HZO (space group Pc, monoclinic), oxygen divacancy (V_O–V_O), first O site with 2 Hf and 2 Zr neighbours (average 2.19 Å), second O site with 2 Hf and 2 Zr neighbours (average 2.19 Å), total moment 0 μB in the 0 charge state and 1 μB in the -1 state, 0 state in a metastable structure
functional: DD-r2SCAN
remark: one charge is never the lowest (negative U)
transition level above valence band (0/-1): 5.33 eV
transition level below conduction band (0/-1): 1.00 eV

zincblende gallium phosphide, B in an interstitial position (B_i)
functional: DD-RSH-CAM
remark: a charge may not be stable; a lower state may be missing; this method missed its lab check
transition level above valence band (+3/+1): 0.19 eV
transition level below conduction band (+3/+1): 2.12 eV

3C-silicon carbide (space group F-43m, cubic), Rh substituting for Si (Rh_Si), M_tot = 1 μ_B at q = 0, M_tot = 2 μ_B at q = -1
functional: DD-r2SCAN
transition level above valence band (0/-1): 2.32 eV
transition level below conduction band (0/-1): 0.28 eV

cassiterite (SnO2), Re on Sn's site, net spin 2 μB at charge +1 and 3 μB at charge 0
functional: HISS
remark: this method missed its lab check
transition level above valence band (+1/0): 2.84 eV
transition level below conduction band (+1/0): 1.21 eV

MgO (space group Fm-3m), C on O's site, net spin 1 μB at charge +5 and 0 μB at charge +4
functional: HSE06
remark: it has rearranged away from the named sites; one charge is never the lowest (negative U); an unsure charge correction
transition level above valence band (+5/+4): 0.04 eV
transition level below conduction band (+5/+4): 6.50 eV

monoclinic HfO2 (space group P21/c), Ti on Hf's site next to interstitial N, net spin 0 μB at charge +3 and 1 μB at charge +2, in a metastable form at charge +3
functional: r2SCAN
remark: this method missed its lab check
transition level above valence band (+3/+2): 0.54 eV
transition level below conduction band (+3/+2): 4.05 eV

β-silicon nitride, Mg–H complex (Mg_Si–H_i), global-minimum configuration found for each charge state
functional: HSE06
remark: the pair may not be bound; not checked against measurements
transition level above valence band (-1/-3): 4.68 eV
pressure coefficient of the transition level's height above the valence band (-1/-3): 11 meV/GPa
pressure coefficient of the transition level's depth below the conduction band (-1/-3): 3 meV/GPa

hexagonal boron nitride, Si substituting for B (Si_B), M_tot = 0 μ_B at q = +1, M_tot = 1 μ_B at q = 0
functional: DD-r2SCAN
transition level above valence band (+1/0): 4.03 eV
transition level below conduction band (+1/0): 2.71 eV
experimental value: BN (h-BN, P63/mmc): defect level below the conduction band = 1.2 eV (film, for Si, donor, approximate, measured above 700 K, temperature-dependent resistivity)

InAlP2 (space group P-4m2, tetragonal), Ge substituting for P (Ge_P)
functional: G0W0 from r2SCAN + r2SCAN relaxation energies
remark: not converged with the cell's size; not checked against measurements
transition level above valence band (+1/0): 0.36 eV
transition level above valence band (0/-1): 0.79 eV

Si adsorbed on a freestanding phosphorene monolayer
functional: r2SCAN+rVV10
remark: such values missed their lab check
transition level above valence band (+1/0): -0.10 eV
transition level below conduction band (+1/0): 1.13 eV
transition level relative to the vacuum level (+1/0): -5.29 eV

Al4Sb3As (space group P-43m, cubic), Ti substituting for Al (Ti_Al), ordered phase of the alloy
functional: HSE06
remark: spin-orbit coupling matters here, and is left out; less sure for a partly filled d or f shell; this method missed its lab check
transition level above valence band (+1/0): 0.15 eV
transition level below conduction band (+1/0): 1.27 eV
transition level above valence band (0/-1): 1.04 eV
transition level below conduction band (0/-1): 0.38 eV

normal spinel magnesium aluminate, Ru substituting for Mg (Ru_Mg)
functional: r2SCAN with HSE06 band edges
remark: less sure for a partly filled d or f shell; an unsure finite-size correction; the carriers may be the host's own; a charge may not be stable; the host's gap may be too narrow
transition level above valence band (+3/+2): 0.80 eV
transition level below conduction band (+3/+2): 6.39 eV

wurtzite GaN (space group P63mc), Al on Ga's site next to interstitial H, net spin 1 μB at charge 0 and 0 μB at charge -1
functional: HSE06
remark: one charge is never the lowest (negative U); the pair isn't bound at some charges
transition level above valence band (0/-1): 1.90 eV
transition level below conduction band (0/-1): 1.31 eV

an extra Ir atom in amorphous WO3, mean over cells' lowest sites
functional: r2SCAN+rVV10 on r2SCAN geometries
remark: not checked against measurements; a learned potential made the glass; charge or spin leaves the guest in some cells
transition level above valence band (+3/+2): 1.93 eV

PZT 50/50 (space group R3m, rhombohedral), Ru substituting for Zr (Ru_Zr)
functional: G0W0 from r2SCAN + r2SCAN relaxation energies
remark: less sure for a partly filled d or f shell; a charge may not be stable; the host's gap is unsure; not converged with the cell's size; not checked against measurements
transition level above valence band (+4/+3): 0.54 eV
transition level above valence band (-1/-2): 2.65 eV

interstitial Ni in amorphous ZrSiO4, average of the lowest-energy sites of the cells
functional: DD-PBE0 on r2SCAN geometries
remark: not checked against measurements; a learned potential made the glass; charge or spin leaves the guest in some cells; an electronic state is unsure; this method may prefer other sites
transition level above valence band (+3/+2): 0.99 eV

zircon-type hafnium silicate, Y–H complex (Y_Hf–H_i), global-minimum configuration found for each charge state
functional: HSEsol
remark: one charge would lose its carrier to a band; not checked against measurements
transition level above valence band (+1/0): -0.01 eV
pressure coefficient of the transition level's height above the valence band (+1/0): -4 meV/GPa
pressure coefficient of the transition level's depth below the conduction band (+1/0): 27 meV/GPa

cubic scandium oxide, N–N complex (N_O–N_O), global-minimum configuration found for each charge state
functional: HSE06
remark: not checked against measurements
transition level above valence band (+3/+2): 1.74 eV
pressure coefficient of the transition level's height above the valence band (+3/+2): -34 meV/GPa
pressure coefficient of the transition level's depth below the conduction band (+3/+2): 42 meV/GPa

zirconium silicate (space group I41/amd, tetragonal), Pt in an interstitial position (Pt_i)
functional: G0W0 from r2SCAN + r2SCAN relaxation energies
remark: a lower state may be missing; spin-orbit coupling matters here, and is left out; less sure for a partly filled d or f shell; a charge may not be stable; the carriers may be the host's own; the host's gap may be too narrow; not converged with the cell's size; not checked against measurements
transition level above valence band (-2/-3): 6.81 eV
transition level above valence band (-3/-4): 6.72 eV

GaAl7N8 (space group Cm, monoclinic), Ba substituting for Al (Ba_Al), ordered-alloy cell, site 2a, N coordination number 4, mean interatomic distance to these N atoms 1.90 Å
functional: r2SCAN with HSE06 band edges + a polaron self-interaction correction
remark: the host's gap may be too narrow; this method missed its lab check
transition level above valence band (0/-1): 1.89 eV
transition level below conduction band (0/-1): 3.34 eV

Ca_W defect in a free-standing 2H-WS2 monolayer
functional: HSE06
remark: such values missed their lab check
transition level above valence band (0/-1): 1.10 eV
transition level below conduction band (0/-1): 1.26 eV
transition level relative to the vacuum level (0/-1): -5.02 eV
transition level above valence band (-1/-2): 2.11 eV
transition level below conduction band (-1/-2): 0.25 eV
transition level relative to the vacuum level (-1/-2): -4.00 eV

rutile germanium dioxide (space group P42/mnm, tetragonal), Hg substituting for Ge (Hg_Ge), M_tot = 1 μ_B at q = +1, M_tot = 2 μ_B at q = 0
functional: HISS
remark: this method missed its lab check
transition level above valence band (+1/0): 0.92 eV
transition level below conduction band (+1/0): 4.12 eV

cubic aluminum antimonide, Mn in an interstitial position (Mn_i)
functional: HSE06
remark: a lower state may be missing; spin-orbit coupling matters here, and is left out; less sure for a partly filled d or f shell; this method missed its lab check
transition level above valence band (+2/+1): 0.81 eV
transition level below conduction band (+2/+1): 0.94 eV

(CO)_S defect in isolated 1L 1T-HfS2
functional: dielectric-dependent range-separated hybrid r2SCAN
remark: the same atoms are lower as another defect; a charge is only barely stable; such values missed their lab check
transition level above valence band (0/-1): 2.00 eV
transition level below conduction band (0/-1): 1.06 eV
transition level relative to the vacuum level (0/-1): -5.50 eV

Ga7AlAs8 (space group F-43m, cubic), Cl substituting for As (Cl_As), ordered alloy, 16e site, 4 Ga neighbours at a mean 2.46 Å
functional: r2SCAN with HSE06 band edges
remark: spin-orbit coupling matters here, and is left out
transition level above valence band (+2/0): 1.09 eV
transition level below conduction band (+2/0): 0.39 eV

CaF2 (space group Fm-3m), Au on Ca's site
functional: G0W0 from r2SCAN + r2SCAN relaxation energies
remark: spin-orbit coupling matters here, and is left out; less sure for a partly filled d or f shell; the carriers may be the host's own; a charge may not be stable; the host's gap may be too narrow; not converged with the cell's size; not checked against measurements
transition level above valence band (+2/+1): 1.64 eV

antiferrodistortive strontium titanate, Ti vacancy (V_Ti), M_tot = 1 μ_B at q = -3, M_tot = 0 μ_B at q = -4
functional: HISS
remark: one charge is never the lowest (negative U); depends on the cell's size; the host itself traps this carrier about as well; may include a distortion of the host itself; this method missed its lab check
transition level above valence band (-3/-4): 1.01 eV
transition level below conduction band (-3/-4): 3.05 eV

Ga3AlP4 (space group P-43m, cubic), Ti in an interstitial position (Ti_i), ordered phase of the alloy
functional: HSE06
remark: a lower state may be missing; less sure for a partly filled d or f shell; this method missed its lab check
transition level above valence band (+2/+1): 0.78 eV
transition level below conduction band (+2/+1): 1.51 eV
transition level above valence band (+1/0): 2.11 eV
transition level below conduction band (+1/0): 0.18 eV

interstitial La in amorphous HfSiO4, average of the lowest-energy sites of the cells
functional: PBEsol on r2SCAN geometries
remark: not checked against measurements; a learned potential made the glass; charge or spin leaves the guest in some cells; a charge between them is left out, as it didn't stay on the guest
transition level above valence band (+3/+1): 2.96 eV

InAl3P4 (space group P-43m, cubic), Mo in an interstitial position (Mo_i), ordered phase of the alloy
functional: HSE06
remark: a lower state may be missing; less sure for a partly filled d or f shell; a charge may not be stable; the host's gap may be too narrow; this method missed its lab check
transition level above valence band (+3/+2): 0.04 eV
transition level below conduction band (+3/+2): 2.36 eV

alpha-Al2O3 (space group R-3c), interstitial P
functional: DD-RSH-CAM
remark: a lower state may be missing; the guest may have taken a host atom's site; the host's gap may be too wide; this method missed its lab check
transition level above valence band (-1/-3): 7.38 eV
transition level below conduction band (-1/-3): 2.61 eV

MgZnO2 (space group Pmc21, orthorhombic), Sb substituting for Zn (Sb_Zn), ordered phase of the alloy
functional: DD-RSH-CAM
remark: the host's gap may be too wide
transition level above valence band (+3/+1): 3.45 eV
transition level below conduction band (+3/+1): 2.28 eV